crystal & symmetry & case & method & remark & result \\
\hline
Ti segregated at the Σ5 (210)[001] symmetric tilt grain boundary in fcc Ir & - & 0.83 nm² per solute atom & RPBE & the same calculation in r2SCAN missed its lab check & E_seg at the most favorable segregation site, relative to a substitutional site in bulk Ir (negative if bound) -0.11 eV \\
two H sitting in one O vacancy of amorphous In-Ga-Zn oxide having In:Ga:Zn = 4:1:1 & - & mean value over the sites & r2SCAN & a learned potential made the glass; not checked against measurements; the RPA puts such levels lower in energy & E_CBM - E(+2/0) -1.06 eV; E_CBM − ε(+2/0), with any energy-lowering hop made in each charge state -0.99 eV \\
gaseous AlCl(NMe3) & - & name: chloro(trimethylamine)aluminium & ωB97X-D3(BJ) & - & Al–Cl distance 2.206 Å; Al–N distance 2.231 Å; angle Cl-Al-N 91 ° \\
alpha-Ga₂O₃ & R3̄c & Y replacing Ga, defect charge q = 0, orientation-averaged & HSE06 (partly with r2SCAN force constants) + T-matrix and Boltzmann transport & the same calculation in r2SCAN missed its lab check & κ_lat(300 K) at a defect concentration of 1×10¹⁷ cm⁻³ 14.7 W/(m K); lattice thermal conductivity at 300 K for a defect concentration of 1 × 10¹⁸ cm⁻³ 14.7 W/(m K); lattice heat conductivity for 1 × 10¹⁹ defects per cubic centimeter at 300 K 14.5 W/(m K); κ_L at 300 K with 1 × 10²⁰ defects/cm³ 13.2 W/(m K); lattice thermal conductivity at 300 K for a defect concentration of 1 × 10²¹ cm⁻³ 9.02 W/(m K) \\
SiHBr₃* on TiSi₂(131) (C54 phase, Si/Ti termination, cell with a < b < c) & - & - & rev-vdW-DF2 & this method missed its lab check on binding energies; some starts fell apart, so it may be short-lived & harmonic ΔG_ads at 200 °C, 10 Pa 0.02 eV; harmonic ΔG_ads at 300 °C, 10 Pa 0.27 eV; harmonic ΔG_ads at 400 °C, 10 Pa 0.52 eV \\
Si(100)-(2×1), with one H on each dimer atom & - & reaction Si-H* + Si2Cl6 → Si-Cl* + SiH(SiCl3)Cl2 (ligand's swap with surface hydrogen; SiCl3 = trichlorosilyl), 1.18 nm² cell & HSE06-D3(BJ)//r2SCAN+rVV10 & its k-points omit Γ, so the gap may be too wide & slab ε_LUMO referenced to the vacuum level (after the step, any evolved gas removed) -3.62 eV \\
gaseous AgCl(OH2) & - & - & PBE0-D3(BJ) & - & dipole moment 8.80 D; HOMO level -6.98 eV; calculated HOMO-LUMO energy gap 5.11 eV; ZPE 66.4 kJ mol⁻¹; molar entropy under standard conditions of pressure, 298 K 315 J/(mol K); strongest IR band position (harmonic) 372 cm-1 \\
amorphous SiO₂ with 4.1 OH per 100 Å² of surface & - & pivalic acid adsorbed, lateral cell area 1.45 nm², under 10 Pa of gas & transition-state theory on rev-vdW-DF2//r2SCAN+rVV10 & not checked against measurements; one patch of a glass that a learned potential made; the slab has a lower form & log10 θ_eq of the intact molecule at 250 °C, neglecting reactions -3.4 \\
tBuOH adsorbed on bare monoclinic HfO2(-111) & - & molecular adsorption, coverage 0.76 nm⁻² & r2SCAN+rVV10 & at best metastable, as a reacted form is lower in r2SCAN+rVV10 & minimum O-Hf distance between adsorbate O and surface Hf 2.20 Å; shortest H···acceptor distance in an O-H···O hydrogen bond from the adsorbate 1.50 Å; largest O-H bond length change, adsorbed minus free molecule 0.083 Å; largest C-O bond length change, adsorbed minus free molecule 0.016 Å \\
bare ruthenium(0001) & - & inhibitor layer of trimethylamine (bound by NMe3 → C3H8N* + ½ H2), 1.57 nm² periodic slab model & rev-vdW-DF2//r2SCAN+rVV10 & r2SCAN+rVV10 missed its lab check on layers' densities and losses; its electronic state is in doubt & incremental reaction energy per molecule from 3.2 to 3.8 molecules per nm² 0.60 eV \\
the reaction CH3N(CH2)CH2CH2N(CH3)CH3* → CH3N(CH2)CH2CHN(CH3)CH3* + H* on Co/Si-terminated CoSi(100) & - & - & RPBE//rev-vdW-DF2 & not checked against measurements & reaction energy for separately adsorbed reactants and products 0.34 eV \\
InGaZnO4 & P2/m & Ga on In's site, Ga and Zn ordered in rows, charge 0, on the In site with 6 O at 2.17 to 2.23 Å, atom: O with 2 Ga at 1.94 to 2.12 Å and 2 In at 2.22 Å, 2.1 Å from the defect & r2SCAN & - & ground-state Bader charge of O -1.30 e; Bader charge difference Δq of O (defective minus pristine crystal) 0.00 e \\
H-covered Ge(001)-2×1, with its top layer of Si & - & band of the Si-H stretch of SiH bonded to two Ge (one mode per cell) at the reacting site after the step H* + H* → H2(g) (with both atoms from the first of two neighbouring top atoms that aren't dimerised (SiH-H and SiH-H); each site atom also has an outer H), slab model with a cell area of 2.6 nm² & r2SCAN+rVV10 & the product may have lower forms & harmonic frequency 2165 cm-1; anharmonic frequency (Morse estimate) 2084 cm-1; harmonic wavenumber after deuteration (H → D) 1558 cm-1 \\
bare RuAl (110) substrate & - & C atom (bonded to H, 2 C and Ru; one of 4 alike) of intact adsorbed tricarbonyl(1,3-cyclohexadiene)ruthenium, adsorption density 1.00 nm⁻² & r2SCAN ΔSCF on r2SCAN+rVV10 geometries & not checked against measurements & core-level C 1s binding-energy shift (relative to C bonded to H, 2 C and Ru in gaseous Ru(chd)(CO)3, 1.43, 1.51 and 2.22 Å from its heavy neighbours, after adding the adsorbate-free surface's work function) -1.59 eV; initial-state part of the C 1s shift (relative to C bonded to H, 2 C and Ru in gaseous Ru(chd)(CO)3, 1.43, 1.51 and 2.22 Å from its heavy neighbours, after adding the adsorbate-free surface's work function) 0.59 eV; final-state (screening) part of the C 1s shift (relative to C bonded to H, 2 C and Ru in gaseous Ru(chd)(CO)3, 1.43, 1.51 and 2.22 Å from its heavy neighbours, after adding the adsorbate-free surface's work function) -2.18 eV \\
monoclinic β polymorph of Ga₂O₃ (C2/m) with Ga-site Sc doping (site fraction 8.33%, dopant density 3.2×10²¹/cm³) & - & periodically repeated neutral dopants, site with 6 O neighbors, r2SCAN lattice constants of the pristine host, no SOC & HSE06 on r2SCAN geometries & this method missed its lab check & calculated ΔE_g on doping (host-like band edges) 0.306 eV \\
H-passivated GaN(0001̄) & - & reaction SiH4(g) + H* → SiH3* + H2(g) (exchange with a surface group; the molecule's H atom bonds to the surface group's H atom, and the rest of the molecule stays on the surface) at a surface N atom, H adatoms at 0.75 per surface atom, 1.05 nm² cell & transition-state theory on r2SCAN+rVV10 & not checked against measurements & log10 of the gas-surface reaction rate in s⁻¹ per free site at a reactant gas pressure of 1 Torr and 700 °C 1.1; log10 of the gas-surface reaction rate in s⁻¹ per free site at a reactant gas pressure of 1 Torr and 900 °C 1.4; log10 of the gas-surface reaction rate in s⁻¹ per free site at a reactant gas pressure of 1 Torr and 1100 °C 1.7; log10(k/s⁻¹) from the adsorbed state at 700 °C 9.3; log10(k/s⁻¹) from the adsorbed state at 900 °C 9.9; log10(k/s⁻¹) from the adsorbed state at 1100 °C 10.3 \\